DFT results

A surface W atom (bonded to 10 W, and to Cl of the adsorbate; level with the adsorbate-free surface's top heavy atom; one of 7 alike) beside reacted WCl6 (split into Cl4W (on W) and 2 × Cl (on W)) on bare (110)-oriented tungsten surface (surface concentration Γ = 0.88 nm⁻²) was studied in r²SCAN+rVV10 (remark: other products may be lower), where its shortest bond length W-W equals 2.64 Å, its longest bond length W-W equals 3.24 Å and its bond length W-Cl (to the adsorbate) equals 2.49 Å.
Within RPBE//rev-vdW-DF2, OH(a) → H(a) + O(a) on the Rh(211) surface predosed with carbon to a coverage of 7.5 atoms/nm² (surface cell area 1.07 nm²) (remark: not checked against measurements; the surface itself rearranges; the search may have missed a lower arrangement of the layer; may include a further rebuilding of the surface) is found to have a reaction energy (each species adsorbed separately) of 0.25 eV.
An H atom (neighbours Zn at 1.83 Å (which has 3 O), In at 2.00 Å (5 O), Zn at 2.21 Å (4 O); nearest O at 2.62 and 2.67 Å) at an O vacancy holding one H (charge -1; as H on metal; the missing O was bonded to 1 In, 1 Ga and 2 Zn; nearest metals Zn at 1.9 Å, Zn at 2.0 Å, Ga at 2.2 Å, In at 2.2 Å and Ga at 3.4 Å) in amorphous multicomponent oxide with In, Ga and Zn cations in a mole ratio of 1:4:1 was studied in r²SCAN (remark: such values missed their lab check, which had only other elements; a learned potential made the glass; metals trap two of the electrons, and in HSE06 such forms are almost never as stable as charge +1; includes a lasting rearrangement of the glass), where its quadrupole coupling C_Q of ²H equals 0.036 MHz and its field-gradient asymmetry η equals 0.41.
Within DD-r²SCAN, titanium replacing aluminum (Ti_{Al}) in rhombohedral perovskite LaAlO3 (lowest-energy configuration for each charge state) (remark: rough, as the host's stress is far from linear; the supercell may bias an open shell's anisotropy; not checked against measurements) is found to have a lowest principal value of the elastic dipole (positive if it expands the crystal) (charge 0) of 9.4 eV, a middle principal value of the elastic dipole (positive if it expands the crystal) (charge 0) of 12.3 eV and a highest principal value of the elastic dipole (positive if it expands the crystal) (charge 0) of 14.0 eV.
Within r²SCAN ΔSCF on r²SCAN+rVV10 geometries, a Ta atom (bonded to 5 N) of intact adsorbed Ta(NMe2)5 on bare C54-TiSi2(001) (coverage 0.64 per nm²) (remark: not checked against measurements; the thin slab distorts; the surface is metastable, as it has a lower form; at best metastable, as a reacted form is lower; less sure for a transition metal in a compound) is found to have an initial-state part of the Ta 4f7/2 shift (relative to Ta bonded to 5 N in gaseous Ta(NMe2)5, after adding the adsorbate-free surface's work function) of 1.08 eV.
An O atom (bonded to 1 Ga and 2 Zn; 3.48 Å from the defect) (the lower in coupling of 2 such) at interstitial H (charge -1; as a hydroxyl; nearest metals Zn at 2.3 Å, Ga at 2.4 Å, Ga at 2.5 Å, Ga at 2.7 Å and Ga at 2.8 Å) in amorphous Ga-Zn mixed oxide with a molar Ga-to-Zn ratio of 2:1 was studied in LAK on r²SCAN geometries (remark: such values missed their lab check; a learned potential made the glass; metals trap two of the electrons; includes a lasting rearrangement of the glass), where its quadrupole coupling C_Q of ¹⁷O equals 3.31 MHz.
Within r²SCAN, a Ga atom (bonded to 3 O and 1 H; to 4 O without the defect; 1.85 Å from the defect) at an O vacancy holding one H (charge +1; as H on metal; the missing O was bonded to 2 Ga and 1 Zn; nearest metals Ga at 1.8 Å, Ga at 1.9 Å, Zn at 2.2 Å, Ga at 2.9 Å and Zn at 3.4 Å) in amorphous multicomponent oxide with In, Ga and Zn cations in a mole ratio of 1:3:2 (remark: such values missed their lab check; a learned potential made the glass; the sign means little, as η is near 1) is found to have a quadrupole coupling C_Q of ⁷¹Ga of -38.3 MHz and a field-gradient asymmetry η of 0.96.
The hafnium-nitrogen pair (Hf_{Si}–N_{O}) in alpha-quartz SiO2 (lowest-energy configuration for each charge state) was studied in HSE06 (remark: the pair may not be bound; the supercell may bias an open shell's anisotropy; not checked against measurements), where its slope of the formation energy with tensile biaxial strain in the (001) plane (charge 0) equals -101 meV/%, its slope of the formation energy with tensile strain under uniaxial stress along [100] (charge 0, minimum over orientations) equals -81 meV/% and its slope of the formation energy with tensile strain under uniaxial stress along [100] (charge 0, maximum over orientations) equals 8 meV/%.